When the (100) stannite Cu2CdGeS4 surface (5.5 Å thick layer) is calculated with SG4, the conduction band minimum below the vacuum level is 4.5 eV.
We ran DFT (LDA) on mercury on the cadmium site (site 1 of 3) in Cd6S5Se in P-4m2, No. 115 (site fraction 1/12) (remark: doubtful: it includes the strain energy of another functional's geometry) and found that its substitution energy E_sub is 0.6 eV.
We ran hybrid DFT (HSE06) on phosphorus on the sulfur site in Pb2SnSTe2 in P-3m1, No. 164 (site fraction 1/4) (remark: doubtful: it includes the strain energy of another functional's geometry) and found that its substitution energy E_sub is 1.6 eV.
We ran PET-OMat-S (machine-learned potential) on Au3Zn5Cu3 in Cm, No. 8 and found that its polycrystalline transverse sound velocity is 1.468 km/s and its Debye temperature from elastic constants is 202.1 K.
We ran rVV10 on a sheet of Sn2InSbSe5 in Cmc21 (2 layers) and found that its conduction band minimum below the vacuum level is 3.9 eV.
We ran MACE-MPA-0 (machine-learned potential) on the neutral sulfur self-interstitial in Li2SnS3 in C2/c, No. 15 (24-atom host supercell, chemical potentials taken from the elemental phases) and found that its energy of formation is 1.2 eV.
We ran TASK on ZrSe in P63/mmc, No. 194 and found that its computed band gap E_g is 0.0 eV.
We ran r²SCAN+rVV10+SOC on Zn substituting for Al (next to 8 Al and 4 Nb) in Ti2NbAl5 in I4/mmm (1 in 25) and found that its DOS within ~0.4 eV of E_F is 0.534 states/eV per atom.
We ran hybrid DFT (HSE06) on a neutral Ta vacancy in a sheet of TaOI2 (32-atom cell) and found that its ionization potential (IP) is 5.4 eV.
When a neutral arsenic vacancy in LaZrAs in P4/nmm, No. 129 (24-atom host supercell, chemical potentials taken from the elemental phases) is calculated with DFT-PBEsol, the energy of formation is 4.7 eV.
We ran r²SCAN+rVV10 on nickel on the aluminum site in zincblende AlP in F-43m, No. 216 (site fraction 1/27) and found that its net spin magnetic moment per cell is 2.997 μ_B and its highest spin moment of any atom is 1.324 μ_B.
We ran DFT (r2SCAN) on the (001) KCuS surface in Pnma, No. 62 (15.5 Å thick layer) and found that its surface energy is 0.4 J/m2.
When ordered Ta0.625Nb0.375C in P4/mmm, No. 123 is calculated with HISS, the DOS within ~0.4 eV of E_F is 0.265 states/eV per atom.
When YPd7 in Fm-3m is calculated with optPBE-vdW (remark: doubtful), the DOS within ~0.4 eV of E_F is 1.087 states/eV per atom.
We ran WC on the (11-20) Ti4BiN2S surface in P-6m2, No. 187 (6.4 Å thick layer) and found that its DOS within ~0.2 eV of E_F is 0.679 states/eV per atom.
We ran HISS on a two-dimensional (2D) nanosheet of ordered Hf0.5Zr0.5SSe in P21/m, No. 11 (1 monolayer) and found that its computed E_g (direct) is 1.909 eV.
We ran DFT-PBEsol on the (11-20) La2NiZnO6 surface in R-3, No. 148 (11.0 Å thick layer) and found that its surface energy is 1.2 J/m2.
When the (010) surface of Cu2HgSiS3Se in Cm (11.6 Å film) is calculated with HSE12s+SOC, the computed E_g (direct) is 2.045 eV.
When the (001) surface of baddeleyite (ZrO2) (7.8 Å thick layer) is calculated with DFT-PBEsol, the conduction band minimum below the vacuum level is 3.3 eV. Measurements on ZrO2 (phase not stated) find an electron affinity of 2.4 eV.
When cotunnite PbCl2 in Pnma, No. 62 is calculated with PET-MAD-S 1.6 (machine-learned potential), the formation enthalpy is -1.4 eV/atom. When it is measured, the formation enthalpy is -359.1 kJ/mol (C23, 298 K).
We ran HISS on sulfur on the selenium site (next to 4 Ca and 2 Y) in CaYSe2 in P4/mmm, No. 123 (25% S doping) and found that its DOS within ~0.4 eV of E_F is 0.253 states/eV per atom.
We ran DFT-PBEsol on Ca2GeP2 in Cmc21, No. 36 and found that its V/N is 22 Å3/atom.
We ran hybrid DFT (HSE06) on Y2NiZn in Fm-3m and found that its DOS within ~0.4 eV of E_F is 0.541 states/eV per atom.
We ran PBEsol+DMFT on palladium on the iron site in full-Heusler FeCo2Ge (site fraction 1/8) and found that its maximum dynamically screened moment of a d shell in the paramagnetic state is 2.582 μ_B and its largest instantaneous d-electron local moment is 2.768 μ_B.
When the neutral phosphorus self-interstitial in In6AlPAs6 in Imm2, No. 44 (28 atoms per supercell) is calculated with DFT-PBEsol (remark: doubtful), the net spin magnetic moment per cell is 0.315 μ_B and the highest spin moment of any atom is 0.065 μ_B.
When PbCd2ZnSe4 in Cm is calculated with hybrid DFT (HSE06), the computed largest eigenvalue gap in the neighborhood of the Fermi level is 0.943 eV and the computed energy gap between occupied and unoccupied states is 0.943 eV.
We ran hybrid DFT (HSE06) on the (11-20) CaAuAs surface in P63mc, No. 186 (4.4 Å thick layer) (remark: doubtful: it includes the strain energy of another functional's geometry) and found that its surface energy is 0.8 J/m2.
When a sheet of TlBr in Cmcm (1 layer) is calculated with hybrid DFT (HSE06), the conduction band minimum below the vacuum level is 1.9 eV.
When a neutral Sc vacancy in Sc3Pd2Al3Si in P31m (54-atom cell, from the pure elements) is calculated with DFT (r2SCAN), the energy of formation is 2.9 eV.
When a neutral selenium vacancy (site 5 of 5) in Cd3Zn3Se5Te in Cm, No. 8 (36-atom host supercell, chemical potentials taken from the elemental phases) is calculated with hybrid DFT (HSE06) (remark: doubtful: it includes the strain energy of another functional's geometry), the energy of formation is 2.7 eV.
When the (110) Fe5Pt2PdNi2 surface in P4/mmm, No. 123 (5.6 Å thick layer) is calculated with hybrid DFT (HSE06), the DOS within ~0.2 eV of E_F is 0.356 states/eV per atom and the highest spin moment of any atom is 3.546 μ_B.
When zinc on the copper site in SrLaCuTe3 in Cmcm, No. 63 (site fraction 1/6) is calculated with MS-B86bl (remark: doubtful: it includes the strain energy of another functional's geometry), the substitution energy E_sub is 0.4 eV.